{"compound": "Hf2Ta3O10", "space_group": "C2/m", "method": "DFT (PBE)", "average DOS within approximately ±0.4 eV of the Fermi level [states/eV per atom]": 0.471}
{"compound": "L10 IrNb", "method": "DFT-LDA", "average DOS within approximately ±0.4 eV of the Fermi level [states/eV per atom]": 0.814}
{"compound": "Li₂NbBiO₆", "space_group": "#146", "system": "R3 chemical order, 40% hetero-pairs", "method": "DFT (PBEsol)", "remark": "doubtful", "average DOS within approximately ±0.4 eV of the Fermi level [states/eV per atom]": 0.267}
{"compound": "Zr4Co2In5", "space_group": "P2/m", "method": "DFT (PBEsol)", "average DOS within approximately ±0.4 eV of the Fermi level [states/eV per atom]": 0.545}
{"compound": "Ta₂NbC₃", "space_group": "#187", "system": "-1% [0001] uniaxial strain", "method": "DFT (PBEsol)", "average DOS within approximately ±0.4 eV of the Fermi level [states/eV per atom]": 0.425}
{"compound": "PtNi₄CuAl₆", "space_group": "#6", "system": "+0.5% [010] uniaxial strain", "method": "DFT (PBEsol)", "average DOS within approximately ±0.4 eV of the Fermi level [states/eV per atom]": 0.325, "energy difference ΔE with respect to the unstrained lattice [meV per atom]": 0.082, "axial stress under uniaxial loading (tensile positive) [GPa]": 0.454}
{"compound": "HfTaV₄N₆", "space_group": "#156", "system": "under biaxial strain of -2.4% in the (101̄0) plane, other dimensions fixed", "method": "DFT-LDA", "average DOS within approximately ±0.4 eV of the Fermi level [states/eV per atom]": 0.626, "energy difference ΔE with respect to the unstrained lattice [meV per atom]": 27.92, "average in-plane normal stress (+ tensile, − compressive) [GPa]": -21.69}
{"compound": "HfCo5NiGe6", "space_group": "Cmm2", "system": "at 15 GPa", "method": "WC", "average DOS within approximately ±0.4 eV of the Fermi level [states/eV per atom]": 0.652, "spin polarization P close to the Fermi level [%]": 2.17, "maximum site-projected spin moment [Bohr magnetons]": 0.123}
{"compound": "HfTi3Si4", "space_group": "P21/m", "system": "P21/m order with 40% unlike pairs", "method": "RPBE", "average DOS within approximately ±0.4 eV of the Fermi level [states/eV per atom]": 0.386}
{"compound": "LiMn2O3", "space_group": "C2/c", "system": "+3% biaxial strain in the (100) plane, other dimensions held", "method": "DFT (PBEsol)", "remark": "not the ground state; doubtful", "average DOS within approximately ±0.4 eV of the Fermi level [states/eV per atom]": 0.368, "spin polarization P close to the Fermi level [%]": 9.39, "energy difference ΔE with respect to the unstrained lattice [meV per atom]": 17.20}
{"compound": "WMo₂N₃", "space_group": "#187", "system": "(112̄0) biaxial strain, ε = -1%", "method": "DFT-LDA", "average DOS within approximately ±0.4 eV of the Fermi level [states/eV per atom]": 0.457}
{"compound": "Ti4CoNi3Si4", "space_group": "Pm", "system": "+2% biaxial strain in the (001) plane", "method": "DFT-LDA", "average DOS within approximately ±0.4 eV of the Fermi level [states/eV per atom]": 0.625, "energy difference ΔE with respect to the unstrained lattice [meV per atom]": 10.37, "average in-plane normal stress (+ tensile, − compressive) [GPa]": 6.349}
{"compound": "Ta₃C₂Si", "space_group": "#194", "system": "(0001) biaxial strain, ε = -0.5%", "method": "DFT (PBEsol)", "average DOS within approximately ±0.4 eV of the Fermi level [states/eV per atom]": 0.428, "energy difference ΔE with respect to the unstrained lattice [meV per atom]": 0.528, "average in-plane normal stress (+ tensile, − compressive) [GPa]": -1.224}
{"compound": "WMoP2I2", "space_group": "Pmc21", "system": "-3% biaxial strain in the (010) plane", "method": "r2SCAN meta-GGA", "average DOS within approximately ±0.4 eV of the Fermi level [states/eV per atom]": 0.561}
{"compound": "ReSSe", "space_group": "#44", "method": "PBE+D3(BJ)", "average DOS within approximately ±0.4 eV of the Fermi level [states/eV per atom]": 0.557, "spin polarization P close to the Fermi level [%]": 12.61, "maximum site-projected spin moment [Bohr magnetons]": 0.472}
{"compound": "ordered Hf₀.₅Zr₁.₅Cu", "space_group": "#10", "method": "vdW-DF-cx", "average DOS within approximately ±0.4 eV of the Fermi level [states/eV per atom]": 0.659}